With SevenNet-0+D3(BJ) (machine-learned potential), we obtain for Li2MnTeO6 (C2) (remark: without LO-TO splitting) a highest zone-center phonon frequency of 644 cm⁻¹.
Calculations on MnBaN3 (Cmcm, No. 63) with DFT-r2SCAN (remark: without LO-TO splitting) yield a highest zone-center phonon frequency of 1327 cm⁻¹.